Relaxed structures from a DFT study of Ge on W's site at the ⟨100⟩ edge dislocation in W (Im-3m)

They can include metastable forms and reference structures, such as a clean host or a free molecule. Learned potentials proposed many of the starting structures, and made any amorphous part.

The defect in the dipole's cell (GeW587), relaxed in PBEsol with the first 382 atoms held:
588
Lattice="33.445 0 0 0.0809 31.2054 2.2307 0 0 8.9226" pbc="T T T"
W 15.821 0.064 2.232
W 12.425 0.322 2.232
W 24.232 1.835 2.231
W 20.968 1.888 2.232
W 27.504 1.912 2.231
W 30.802 2.045 2.232
W 17.658 2.068 2.232
W 0.664 2.185 2.232
W 3.999 2.333 2.232
W 14.274 2.309 2.232
W 7.396 2.539 2.232
W 10.779 2.627 2.232
W 22.636 4.068 2.231
W 25.859 4.076 2.231
W 19.402 4.161 2.232
W 29.096 4.163 2.231
W 16.137 4.323 2.232
W 32.348 4.284 2.231
W 2.171 4.414 2.232
W 12.809 4.541 2.233
W 5.481 4.56 2.232
W 8.957 4.834 2.232
W 21.084 6.326 2.231
W 24.266 6.288 2.231
W 27.449 6.329 2.231
W 17.896 6.437 2.232
W 30.641 6.422 2.231
W 0.392 6.541 2.232
W 14.69 6.59 2.232
W 3.595 6.667 2.232
W 11.393 6.681 2.233
W 6.807 6.814 2.232
W 22.718 8.534 2.231
W 25.854 8.534 2.232
W 19.59 8.608 2.232
W 28.993 8.598 2.231
W 16.487 8.743 2.232
W 32.126 8.707 2.232
W 1.792 8.837 2.232
W 13.454 8.913 2.232
W 4.85 8.987 2.232
W 7.802 9.185 2.233
W 10.563 9.183 2.232
W 21.205 10.814 2.231
W 24.3 10.77 2.231
W 27.401 10.803 2.231
W 18.135 10.932 2.232
W 30.495 10.9 2.231
W 0.12 11.032 2.232
W 15.109 11.109 2.232
W 3.159 11.185 2.232
W 12.132 11.34 2.232
W 6.156 11.366 2.233
W 9.147 11.52 2.232
W 22.769 13.034 2.231
W 25.846 13.027 2.231
W 19.71 13.134 2.232
W 28.918 13.105 2.231
W 31.969 13.237 2.232
W 16.683 13.304 2.232
W 13.679 13.516 2.232
W 21.245 15.331 2.231
W 24.306 15.262 2.231
W 27.367 15.314 2.231
W 30.408 15.446 2.232
W 18.22 15.505 2.232
W 15.21 15.702 2.232
W 22.773 17.513 2.232
W 25.827 17.508 2.231
W 28.854 17.647 2.232
W 19.751 17.691 2.232
W 16.747 17.902 2.232
W 24.283 19.686 2.232
W 27.274 19.84 2.231
W 21.297 19.866 2.232
W 18.321 20.097 2.232
W 22.867 22.024 2.232
W 25.628 22.022 2.231
W 19.975 22.294 2.232
W 16.943 22.464 2.232
W 26.622 24.393 2.232
W 22.036 24.525 2.231
W 18.74 24.617 2.232
W 24.471 26.372 2.232
W 27.949 26.646 2.232
W 20.621 26.665 2.232
W 17.293 26.883 2.232
W 22.651 28.58 2.232
W 26.033 28.667 2.232
W 19.156 28.898 2.232
W 29.43 28.874 2.232
W 15.771 29.138 2.232
W 24.314 30.817 2.231
W 21.004 30.885 2.232
W 27.634 30.936 2.232
W 17.608 31.142 2.232
W 30.98 31.095 2.232
W 14.101 0.205 4.463
W 22.601 1.844 4.462
W 25.863 1.861 4.462
W 19.317 1.969 4.462
W 29.15 1.976 4.462
W 32.454 2.115 4.462
W 15.971 2.182 4.463
W 2.324 2.257 4.463
W 5.684 2.424 4.463
W 12.457 2.529 4.462
W 9.075 2.605 4.463
W 21.022 4.102 4.462
W 24.245 4.059 4.462
W 27.475 4.113 4.462
W 17.77 4.238 4.462
W 30.719 4.221 4.462
W 0.532 4.348 4.462
W 14.488 4.428 4.463
W 3.808 4.481 4.462
W 7.179 4.674 4.463
W 10.594 4.912 4.462
W 22.674 6.297 4.462
W 25.855 6.3 4.462
W 19.489 6.374 4.462
W 29.042 6.37 4.462
W 16.29 6.512 4.463
W 32.237 6.48 4.462
W 1.988 6.603 4.462
W 5.187 6.731 4.463
W 13.061 6.655 4.463
W 8.479 6.904 4.462
W 24.284 8.525 4.462
W 21.151 8.563 4.462
W 27.423 8.559 4.462
W 30.56 8.65 4.462
W 18.032 8.67 4.462
W 0.24 8.77 4.463
W 14.951 8.826 4.463
W 3.329 8.908 4.463
W 11.968 9.009 4.462
W 6.335 9.067 4.464
W 9.197 9.36 4.463
W 22.75 10.782 4.462
W 25.85 10.777 4.462
W 28.95 10.845 4.462
W 19.666 10.865 4.462
W 16.614 11.014 4.463
W 32.033 10.962 4.462
W 1.644 11.107 4.463
W 13.614 11.212 4.463
W 4.661 11.273 4.463
W 7.637 11.475 4.463
W 10.658 11.481 4.463
W 24.307 13.019 4.462
W 21.236 13.073 4.462
W 27.384 13.057 4.462
W 18.192 13.211 4.462
W 30.446 13.166 4.462
W 0.043 13.313 4.463
W 15.179 13.408 4.463
W 12.176 13.619 4.463
W 22.773 15.28 4.462
W 25.84 15.273 4.462
W 19.729 15.409 4.462
W 28.889 15.375 4.462
W 16.715 15.603 4.463
W 24.299 17.484 4.462
W 21.254 17.587 4.462
W 27.344 17.567 4.462
W 18.251 17.799 4.463
W 22.772 19.725 4.462
W 25.793 19.731 4.462
W 28.769 19.934 4.463
W 19.815 19.994 4.463
W 16.815 20.193 4.462
W 24.233 21.846 4.462
W 27.095 22.14 4.462
W 21.462 22.197 4.463
W 18.479 22.38 4.463
W 24.951 24.303 4.463
W 28.242 24.476 4.462
W 20.368 24.551 4.462
W 17.139 24.695 4.463
W 22.834 26.295 4.463
W 26.25 26.533 4.463
W 18.942 26.778 4.462
W 24.354 28.601 4.462
W 20.972 28.678 4.463
W 27.746 28.783 4.462
W 17.459 29.025 4.463
W 22.663 30.819 4.462
W 25.969 30.86 4.463
W 19.329 31.001 4.462
W 29.31 31.017 4.463
W 15.821 0.064 6.694
W 12.425 0.322 6.694
W 24.232 1.835 6.693
W 20.968 1.888 6.693
W 27.504 1.912 6.693
W 30.802 2.045 6.693
W 17.658 2.068 6.693
W 0.664 2.185 6.693
W 3.999 2.333 6.693
W 14.274 2.309 6.694
W 7.396 2.539 6.694
W 10.779 2.627 6.694
W 22.636 4.068 6.693
W 25.859 4.076 6.693
W 19.402 4.161 6.693
W 29.096 4.163 6.693
W 16.137 4.323 6.693
W 32.348 4.284 6.693
W 2.171 4.414 6.693
W 12.809 4.541 6.694
W 5.481 4.56 6.694
W 8.957 4.834 6.694
W 21.084 6.326 6.693
W 24.266 6.288 6.693
W 27.449 6.329 6.693
W 17.896 6.437 6.693
W 30.641 6.422 6.693
W 0.392 6.541 6.693
W 14.69 6.59 6.693
W 3.595 6.667 6.693
W 11.393 6.681 6.694
W 6.807 6.814 6.693
W 22.718 8.534 6.693
W 25.854 8.534 6.693
W 19.59 8.608 6.693
W 28.993 8.598 6.693
W 16.487 8.743 6.693
W 32.126 8.707 6.693
W 1.792 8.837 6.693
W 13.454 8.913 6.693
W 4.85 8.987 6.694
W 7.802 9.185 6.694
W 10.563 9.183 6.694
W 21.205 10.814 6.693
W 24.3 10.77 6.692
W 27.401 10.803 6.693
W 18.135 10.932 6.693
W 30.495 10.9 6.693
W 0.12 11.032 6.693
W 15.109 11.109 6.693
W 3.159 11.185 6.693
W 12.132 11.34 6.693
W 6.156 11.366 6.694
W 9.147 11.52 6.694
W 22.769 13.034 6.693
W 25.846 13.027 6.693
W 19.71 13.134 6.693
W 28.918 13.105 6.693
W 31.969 13.237 6.693
W 16.683 13.304 6.693
W 13.679 13.516 6.694
W 21.245 15.331 6.693
W 24.306 15.262 6.693
W 27.367 15.314 6.692
W 30.408 15.446 6.693
W 18.22 15.505 6.693
W 15.21 15.702 6.693
W 22.773 17.513 6.693
W 25.827 17.508 6.693
W 28.854 17.647 6.693
W 19.751 17.691 6.693
W 16.747 17.902 6.693
W 24.283 19.686 6.693
W 27.274 19.84 6.693
W 21.297 19.866 6.693
W 18.321 20.097 6.693
W 22.867 22.024 6.693
W 25.628 22.022 6.692
W 19.975 22.294 6.693
W 16.943 22.464 6.693
W 26.622 24.393 6.693
W 22.036 24.525 6.692
W 18.74 24.617 6.693
W 24.471 26.372 6.693
W 27.949 26.646 6.693
W 20.621 26.665 6.693
W 17.293 26.883 6.693
W 22.651 28.58 6.693
W 26.033 28.667 6.693
W 19.156 28.898 6.693
W 29.43 28.874 6.694
W 15.771 29.138 6.694
W 24.314 30.817 6.693
W 21.004 30.885 6.693
W 27.634 30.936 6.693
W 17.608 31.142 6.693
W 30.98 31.095 6.693
W 14.101 0.205 8.925
W 22.601 1.844 8.924
W 25.863 1.861 8.924
W 19.317 1.969 8.924
W 29.15 1.976 8.924
W 32.454 2.115 8.924
W 15.971 2.182 8.924
W 2.324 2.257 8.924
W 5.684 2.424 8.925
W 12.457 2.529 8.924
W 9.075 2.605 8.925
W 21.022 4.102 8.924
W 24.245 4.059 8.924
W 27.475 4.113 8.924
W 17.77 4.238 8.924
W 30.719 4.221 8.924
W 0.532 4.348 8.924
W 14.488 4.428 8.925
W 3.808 4.481 8.924
W 7.179 4.674 8.924
W 10.594 4.912 8.924
W 22.674 6.297 8.924
W 25.855 6.3 8.924
W 19.489 6.374 8.924
W 29.042 6.37 8.923
W 16.29 6.512 8.924
W 32.237 6.48 8.924
W 1.988 6.603 8.924
W 5.187 6.731 8.925
W 13.061 6.655 8.925
W 8.479 6.904 8.924
W 24.284 8.525 8.924
W 21.151 8.563 8.924
W 27.423 8.559 8.924
W 30.56 8.65 8.924
W 18.032 8.67 8.924
W 0.24 8.77 8.924
W 14.951 8.826 8.924
W 3.329 8.908 8.924
W 11.968 9.009 8.924
W 6.335 9.067 8.925
W 9.196 9.36 8.925
W 22.75 10.782 8.924
W 25.85 10.777 8.924
W 28.95 10.845 8.924
W 19.666 10.865 8.924
W 16.614 11.014 8.925
W 32.033 10.962 8.924
W 1.644 11.107 8.925
W 13.614 11.212 8.924
W 4.661 11.273 8.925
W 7.637 11.475 8.925
W 10.658 11.481 8.925
W 24.307 13.019 8.924
W 21.236 13.073 8.924
W 27.384 13.057 8.924
W 18.192 13.211 8.924
W 30.446 13.166 8.924
W 0.043 13.313 8.925
W 15.179 13.408 8.924
W 12.176 13.619 8.925
W 22.773 15.28 8.924
W 25.84 15.273 8.924
W 19.729 15.409 8.924
W 28.889 15.375 8.924
W 16.715 15.603 8.924
W 24.299 17.484 8.923
W 21.254 17.587 8.923
W 27.344 17.567 8.923
W 18.251 17.799 8.923
W 22.772 19.725 8.923
W 25.793 19.731 8.923
W 28.769 19.934 8.923
W 19.815 19.994 8.923
W 16.815 20.193 8.923
W 24.233 21.846 8.923
W 27.095 22.14 8.923
W 21.462 22.197 8.924
W 18.479 22.38 8.923
W 24.951 24.303 8.924
W 28.242 24.476 8.923
W 20.368 24.551 8.923
W 17.139 24.695 8.923
W 22.834 26.295 8.924
W 26.25 26.533 8.923
W 18.942 26.778 8.923
W 24.354 28.601 8.923
W 20.972 28.678 8.924
W 27.746 28.783 8.923
W 17.459 29.025 8.923
W 22.663 30.819 8.923
W 25.969 30.86 8.923
W 19.329 31.001 8.923
W 29.31 31.017 8.923
W 2.45 0.112 2.232
W 5.795 0.269 2.232
W 9.116 0.389 2.233
W 1.558 13.392 2.232
W 4.576 13.56 2.233
W 7.603 13.699 2.233
W 10.657 13.693 2.232
W 33.437 15.604 2.232
W 3.022 15.763 2.235
W 6.063 15.894 2.232
W 9.124 15.947 2.235
W 12.184 15.876 2.232
W 31.873 17.814 2.232
W 1.461 17.971 2.233
W 4.512 18.097 2.229
W 13.719 18.073 2.232
W 7.583 18.177 2.229
W 10.658 18.175 2.233
W 30.271 20.022 2.232
W 33.311 20.175 2.233
W 2.936 20.308 2.23
W 15.294 20.276 2.231
W 6.027 20.41 2.239
W 9.128 20.439 2.231
W 12.223 20.394 2.233
W 28.579 22.219 2.232
W 31.638 22.37 2.233
W 1.3 22.499 2.234
W 4.427 22.606 2.213
W 13.839 22.599 2.232
W 7.585 22.673 2.214
W 10.715 22.673 2.235
W 29.835 24.54 2.232
W 33.04 24.665 2.233
W 2.79 24.781 2.23
W 15.532 24.769 2.231
W 5.982 24.867 2.243
W 9.162 24.916 2.23
W 12.343 24.88 2.233
W 31.26 26.793 2.232
W 1.085 26.921 2.233
W 4.335 27.046 2.23
W 14.026 27.045 2.232
W 7.571 27.134 2.23
W 10.791 27.137 2.233
W 32.766 29.022 2.232
W 2.629 29.159 2.235
W 5.925 29.293 2.231
W 12.461 29.319 2.232
W 9.196 29.368 2.235
W 0.782 0.037 4.464
W 4.119 0.189 4.462
W 7.46 0.345 4.463
W 10.766 0.389 4.464
W 3.068 13.475 4.463
W 6.086 13.641 4.463
W 9.131 13.723 4.463
W 31.922 15.523 4.463
W 1.506 15.682 4.463
W 4.541 15.833 4.463
W 13.701 15.797 4.463
W 7.59 15.936 4.463
W 10.657 15.925 4.463
W 30.363 17.733 4.463
W 33.39 17.895 4.463
W 2.987 18.044 4.463
W 15.237 17.996 4.462
W 6.046 18.149 4.463
W 12.19 18.134 4.463
W 9.119 18.192 4.463
W 31.786 20.101 4.463
W 1.395 20.242 4.463
W 4.471 20.343 4.463
W 13.762 20.343 4.462
W 7.584 20.416 4.463
W 10.68 20.423 4.463
W 30.105 22.299 4.462
W 33.203 22.437 4.463
W 15.394 22.537 4.463
W 2.889 22.556 4.464
W 12.265 22.643 4.463
Ge 6.004 22.657 4.462
W 9.126 22.682 4.463
W 31.442 24.604 4.463
W 1.19 24.727 4.463
W 13.938 24.833 4.462
W 4.375 24.852 4.464
W 7.587 24.925 4.463
W 10.759 24.911 4.463
W 29.622 26.726 4.463
W 32.903 26.859 4.463
W 2.715 26.981 4.463
W 15.658 26.968 4.462
W 5.955 27.094 4.463
W 9.181 27.143 4.463
W 12.403 27.105 4.463
W 31.104 28.95 4.463
W 0.974 29.093 4.463
W 4.28 29.229 4.463
W 14.113 29.238 4.463
W 7.566 29.344 4.463
W 10.829 29.365 4.463
W 32.648 31.17 4.462
W 2.451 0.11 6.693
W 5.795 0.27 6.694
W 9.114 0.387 6.694
W 1.558 13.392 6.694
W 4.576 13.56 6.693
W 7.603 13.699 6.694
W 10.657 13.693 6.694
W 33.437 15.604 6.694
W 3.022 15.763 6.692
W 6.063 15.894 6.695
W 9.124 15.947 6.691
W 12.184 15.876 6.694
W 31.873 17.815 6.693
W 1.461 17.971 6.693
W 4.512 18.098 6.698
W 13.719 18.073 6.693
W 7.583 18.176 6.697
W 10.658 18.175 6.693
W 30.271 20.022 6.693
W 33.311 20.175 6.692
W 2.936 20.308 6.696
W 15.294 20.276 6.693
W 6.028 20.409 6.687
W 9.128 20.44 6.695
W 12.223 20.394 6.693
W 28.579 22.22 6.693
W 31.638 22.37 6.693
W 1.3 22.499 6.692
W 4.427 22.606 6.713
W 13.838 22.599 6.693
W 7.584 22.673 6.712
W 10.714 22.673 6.691
W 29.835 24.54 6.694
W 33.04 24.665 6.693
W 2.79 24.781 6.696
W 15.532 24.769 6.693
W 5.982 24.867 6.684
W 9.162 24.916 6.696
W 12.343 24.88 6.693
W 31.26 26.793 6.694
W 1.085 26.921 6.694
W 4.334 27.046 6.696
W 14.026 27.045 6.693
W 7.57 27.134 6.697
W 10.791 27.137 6.693
W 32.766 29.022 6.694
W 2.629 29.159 6.691
W 5.925 29.293 6.695
W 12.461 29.319 6.694
W 9.196 29.368 6.692
W 0.782 0.037 8.923
W 4.119 0.189 8.924
W 7.46 0.345 8.925
W 10.766 0.389 8.924
W 3.069 13.476 8.924
W 6.086 13.639 8.925
W 9.13 13.725 8.925
W 31.923 15.524 8.924
W 1.507 15.683 8.924
W 4.541 15.832 8.924
W 13.7 15.798 8.924
W 7.59 15.936 8.925
W 10.656 15.927 8.924
W 30.362 17.732 8.924
W 33.388 17.896 8.924
W 2.983 18.041 8.924
W 15.238 17.996 8.924
W 12.193 18.135 8.924
W 6.046 18.163 8.925
W 9.123 18.189 8.924
W 31.787 20.101 8.924
W 1.399 20.247 8.924
W 13.762 20.342 8.924
W 4.479 20.355 8.924
W 7.579 20.423 8.924
W 10.675 20.428 8.924
W 30.103 22.299 8.924
W 33.196 22.437 8.924
W 15.396 22.537 8.924
W 2.874 22.557 8.924
W 6.007 22.646 8.924
W 12.271 22.644 8.924
W 9.139 22.682 8.924
W 31.443 24.603 8.924
W 1.197 24.724 8.924
W 4.388 24.841 8.925
W 13.938 24.833 8.924
W 7.573 24.911 8.925
W 10.751 24.907 8.924
W 29.621 26.726 8.924
W 32.9 26.857 8.924
W 2.712 26.984 8.925
W 15.659 26.969 8.924
W 5.955 27.079 8.925
W 9.183 27.147 8.925
W 12.406 27.103 8.924
W 31.105 28.95 8.924
W 0.976 29.091 8.924
W 4.281 29.229 8.924
W 14.112 29.237 8.924
W 7.566 29.345 8.924
W 10.828 29.363 8.925
W 32.647 31.17 8.924

The defect in the perfect supercell (GeW251), relaxed in PBEsol with the first 42 atoms held:
252
Lattice="22.0824 0 0 11.0412 20.0759 0 0 0 8.9226" pbc="T T T"
W 11.041 2.231 0
W 11.041 6.692 0
W 9.464 8.923 0
W 12.619 8.923 0
W 20.505 11.153 0
W 23.66 11.153 0
W 22.082 13.384 0
W 22.082 17.845 0
W 11.041 0 2.231
W 11.041 4.461 2.231
W 9.464 6.692 2.231
W 12.619 6.692 2.231
W 7.887 8.923 2.231
W 11.041 8.923 2.231
W 14.196 8.923 2.231
W 18.928 11.153 2.231
W 22.082 11.153 2.231
W 25.237 11.153 2.231
W 20.505 13.384 2.231
W 23.66 13.384 2.231
W 22.082 15.615 2.231
W 11.041 2.231 4.461
W 11.041 6.692 4.461
W 9.464 8.923 4.461
W 12.619 8.923 4.461
W 20.505 11.153 4.461
W 23.66 11.153 4.461
W 22.082 13.384 4.461
W 22.082 17.845 4.461
W 11.041 0 6.692
W 11.041 4.461 6.692
W 9.464 6.692 6.692
W 12.619 6.692 6.692
W 7.887 8.923 6.692
W 11.041 8.923 6.692
W 14.196 8.923 6.692
W 18.928 11.153 6.692
W 22.082 11.153 6.692
W 25.237 11.153 6.692
W 20.505 13.384 6.692
W 23.66 13.384 6.692
W 22.082 15.615 6.692
Ge 0 0 -0.001
W 6.298 0 0
W 9.461 0 0
W 12.621 0 0
W 15.784 0 0
W 18.941 0.001 0.001
W 1.588 2.246 0.002
W 4.735 2.232 0.001
W 7.885 2.23 0
W 14.197 2.23 0
W 17.347 2.231 0
W 20.492 2.248 0
W 3.152 4.457 0
W 6.306 4.462 0.001
W 9.463 4.461 0
W 12.619 4.461 0
W 15.777 4.462 0
W 18.931 4.456 0
W 22.082 4.46 0.001
W 4.733 6.694 0.001
W 7.888 6.693 0
W 14.195 6.693 0
W 17.35 6.694 0
W 20.505 6.689 0.001
W 23.658 6.689 0
W 6.309 8.921 0
W 15.774 8.922 0
W 18.928 8.922 0
W 22.082 8.921 0
W 25.237 8.922 0
W 7.887 11.154 0
W 11.042 11.155 0
W 14.196 11.154 0
W 17.35 11.154 0
W 26.815 11.155 0
W 9.465 13.387 0
W 12.619 13.387 -0.001
W 15.774 13.382 0
W 18.928 13.383 0
W 25.235 13.383 0
W 11.042 15.616 -0.001
W 14.192 15.62 0
W 17.346 15.613 0
W 20.504 15.615 0
W 23.66 15.615 0
W 26.818 15.614 -0.001
W 29.972 15.62 -0.001
W 12.632 17.828 0
W 15.776 17.845 0
W 18.926 17.846 0
W 25.238 17.846 0
W 28.389 17.844 -0.001
W 1.587 0 2.248
W 4.736 0.001 2.229
W 7.886 0 2.229
W 14.196 0 2.231
W 17.346 -0.001 2.229
W 20.495 0 2.247
W 3.154 2.229 2.233
W 6.308 2.231 2.23
W 9.463 2.23 2.231
W 12.619 2.231 2.231
W 15.775 2.23 2.23
W 18.929 2.228 2.233
W 22.082 2.222 2.22
W 4.731 4.46 2.231
W 7.886 4.462 2.231
W 14.197 4.461 2.23
W 17.353 4.46 2.23
W 20.506 4.463 2.234
W 23.66 4.464 2.235
W 6.309 6.692 2.231
W 15.774 6.692 2.231
W 18.928 6.689 2.228
W 22.082 6.69 2.232
W 25.237 6.689 2.228
W 17.351 8.923 2.231
W 20.505 8.921 2.23
W 23.66 8.921 2.231
W 26.814 8.925 2.232
W 6.309 11.152 2.231
W 9.464 11.155 2.23
W 12.619 11.155 2.23
W 15.773 11.152 2.232
W 7.887 13.387 2.228
W 11.042 13.386 2.232
W 14.196 13.387 2.228
W 17.35 13.384 2.231
W 26.815 13.384 2.231
W 9.464 15.613 2.233
W 12.618 15.613 2.234
W 15.771 15.617 2.23
W 18.927 15.615 2.231
W 25.237 15.615 2.23
W 28.393 15.616 2.23
W 14.194 17.849 2.232
W 17.349 17.845 2.23
W 20.504 17.846 2.231
W 23.66 17.845 2.231
W 26.816 17.846 2.23
W 29.971 17.848 2.233
W 11.042 17.856 2.219
W 0 0 4.461
W 3.149 0.001 4.462
W 6.302 0 4.461
W 9.463 0 4.461
W 12.62 0 4.462
W 15.78 0 4.461
W 18.934 -0.001 4.461
W 1.576 2.236 4.462
W 4.728 2.229 4.461
W 7.885 2.23 4.462
W 14.197 2.23 4.461
W 17.355 2.228 4.462
W 20.506 2.234 4.461
W 22.082 4.447 4.462
W 3.154 4.46 4.462
W 6.308 4.46 4.462
W 9.463 4.461 4.461
W 12.619 4.461 4.461
W 15.775 4.46 4.461
W 18.928 4.46 4.462
W 4.732 6.692 4.462
W 7.886 6.692 4.462
W 14.196 6.692 4.461
W 17.351 6.691 4.461
W 20.506 6.69 4.461
W 23.659 6.69 4.462
W 6.309 8.921 4.461
W 15.774 8.921 4.462
W 18.928 8.921 4.462
W 22.082 8.922 4.462
W 25.237 8.921 4.462
W 7.887 11.155 4.461
W 11.042 11.154 4.461
W 14.196 11.155 4.461
W 17.35 11.155 4.461
W 26.815 11.155 4.462
W 9.464 13.386 4.461
W 12.618 13.386 4.462
W 15.773 13.385 4.461
W 18.927 13.384 4.462
W 25.237 13.384 4.461
W 28.392 13.384 4.461
W 11.042 15.629 4.461
W 14.195 15.616 4.461
W 17.349 15.616 4.461
W 20.505 15.615 4.462
W 23.66 15.615 4.461
W 26.816 15.616 4.461
W 29.97 15.616 4.461
W 12.618 17.842 4.461
W 15.769 17.848 4.461
W 18.926 17.846 4.461
W 25.238 17.846 4.461
W 28.395 17.847 4.461
W 31.548 17.84 4.461
W 1.588 0 6.675
W 4.736 0.001 6.693
W 7.886 0 6.692
W 14.197 0 6.694
W 17.347 -0.001 6.694
W 20.496 0 6.674
W 3.153 2.228 6.689
W 6.308 2.231 6.693
W 9.463 2.231 6.692
W 12.619 2.23 6.692
W 15.774 2.231 6.693
W 18.929 2.227 6.69
W 22.082 2.221 6.703
W 4.731 4.46 6.693
W 7.886 4.461 6.693
W 14.197 4.461 6.692
W 17.353 4.459 6.693
W 20.505 4.463 6.689
W 23.66 4.463 6.69
W 6.309 6.692 6.692
W 15.774 6.692 6.692
W 18.928 6.688 6.695
W 22.082 6.69 6.691
W 25.237 6.689 6.695
W 17.351 8.924 6.691
W 20.505 8.921 6.692
W 23.66 8.922 6.693
W 26.814 8.924 6.692
W 6.309 11.151 6.691
W 9.464 11.155 6.692
W 12.619 11.155 6.692
W 15.773 11.152 6.692
W 7.887 13.387 6.694
W 11.042 13.386 6.691
W 14.196 13.387 6.694
W 17.35 13.384 6.692
W 26.814 13.384 6.692
W 9.464 15.612 6.688
W 12.618 15.613 6.688
W 15.771 15.616 6.692
W 18.927 15.615 6.693
W 25.237 15.614 6.692
W 28.393 15.616 6.692
W 14.195 17.848 6.689
W 17.349 17.846 6.693
W 20.504 17.845 6.692
W 23.66 17.846 6.692
W 26.815 17.845 6.692
W 29.97 17.847 6.689
W 11.042 17.855 6.702
W 3.142 -0.001 8.921
W 28.391 13.382 8.922
W 31.536 17.83 8.921
